According to r²SCAN, Pca2₁ ZrO$_{2}$ with 18.8% Bi on cation sites, compensated by vacancies on 4.69% of O sites (σ = 0, Zr$_{26}$Bi$_{6}$O$_{61}$ SQS (one configuration), monodomain, direction 1 = longest axis, direction 3 = +P defined from the fluorite structure) (remark: not checked against measurements; a more distorted form of the stress-free polar phase is lower) has a piezoelectric strain coefficient d33,f of a laterally clamped film, along c of -2.90 pm/V.
At the r²SCAN level, polar orthorhombic (Pca21) ZrO2 ((101) film at -3% biaxial strain, single domain, axis 1 the long one and 3 along the polarization as counted from fluorite) (remark: not checked against measurements) shows a d33,f (clamped film, out-of-plane) of -8.97 pm/V.
According to GGA-PBEsol, wurtzite AlN with Ca on 16.7% of the cation sites and Si on 16.7% of the cation sites ((0001) film at +2% biaxial strain, one quasi-random Al32Ca8Si8N48 cell, single domain) (remark: the same calculation in r2SCAN+rVV10 missed its lab check) has a d33,f (clamped film, out-of-plane) of 6.66 pm/V.
At the r2SCAN+rVV10 level, wurtzite AlN with Ca on 16.7% of the cation sites and Ti on 16.7% of the cation sites ((0001) film at -3% biaxial strain, one quasi-random Al32Ca8Ti8N48 cell, single domain) (remark: this method missed its lab check) shows a d33,f (clamped film, out-of-plane) of 3.11 pm/V.
At the DFT-LDA level, HfO$_{2}$ in space group Pca2₁ (No. 29) ((101) thin film under +3% epitaxial strain, equal biaxial, single-domain, Cartesian 1 along the longest lattice vector, 3 along +P with fluorite as the zero of polarization) (remark: not checked against measurements; functionals disagree widely) shows a d33,f (clamped film, out-of-plane) of -1.72 pm/V.
At the DFT-LDA level, Y-doped wurtzite Al$_{0.67}$Sc$_{0.33}$N with Y on 8.33% of cation sites ((0001) film, equibiaxial strain -2%, one SQS realization (Al$_{28}$Sc$_{16}$Y$_{4}$N$_{48}$), single polarization domain) (remark: the same calculation in r2SCAN+rVV10 missed its lab check) shows a d33,f (clamped film, out-of-plane) of 10.19 pm/V.
According to r²SCAN, Al/V co-substituted Pca2₁ HfO$_{2}$ (Al on 6.25% of cation sites, V on 6.25% of cation sites) (σ = 0, Hf$_{28}$Al$_{2}$V$_{2}$O$_{64}$ SQS (one configuration), monodomain, direction 1 = longest axis, direction 3 = +P defined from the fluorite structure) (remark: not checked against measurements) has a piezoelectric strain coefficient d33,f of a laterally clamped film, along c of -7.06 pm/V.
At the DFT-LDA level, Pca2₁ HfO$_{2}$ with 12.5% La on cation sites, compensated by vacancies on 3.12% of O sites (biaxially strained (0%) (001) film, one Hf$_{28}$La$_{4}$O$_{62}$ special quasi-random supercell, monodomain state, direction 1 the long axis and direction 3 the polar axis, with P measured from fluorite) (remark: not checked against measurements) shows a d33,f (clamped film, out-of-plane) of -1.88 pm/V.
At the r²SCAN level, La-doped wurtzite GaN with La on 8.33% of cation sites ((0001) film, equibiaxial strain -1%, one SQS realization (Ga$_{44}$La$_{4}$N$_{48}$), single polarization domain) (remark: the same calculation in r2SCAN+rVV10 missed its lab check) shows a d33,f (clamped film, out-of-plane) of 2.11 pm/V.
According to GGA-PBEsol, wurtzite AlN with Zn on 16.7% of the cation sites and Zr on 16.7% of the cation sites ((0001) film at -3% biaxial strain, one quasi-random Al32Zn8Zr8N48 cell, single domain) (remark: the same calculation in r2SCAN+rVV10 missed its lab check) has a d33,f (clamped film, out-of-plane) of 4.76 pm/V.
At the DFT-LDA level, Pca2₁ Hf$_{0.5}$Zr$_{0.5}$O$_{2}$ with 3.12% Mg on cation sites, compensated by vacancies on 1.56% of O sites (biaxially strained (-3%) (001) film, one Zr$_{16}$Hf$_{15}$MgO$_{63}$ special quasi-random supercell, monodomain state, direction 1 the long axis and direction 3 the polar axis, with P measured from fluorite) (remark: not checked against measurements; functionals disagree widely) shows a d33,f (clamped film, out-of-plane) of -0.88 pm/V.
According to DFT-LDA, La/Nb co-substituted Pca2₁ ZrO$_{2}$ (La on 6.25% of cation sites, Nb on 6.25% of cation sites) (biaxially strained (0%) (001) film, one Zr$_{28}$La$_{2}$Nb$_{2}$O$_{64}$ special quasi-random supercell, monodomain state, direction 1 the long axis and direction 3 the polar axis, with P measured from fluorite) (remark: not checked against measurements) has a d33,f (clamped film, out-of-plane) of -5.93 pm/V.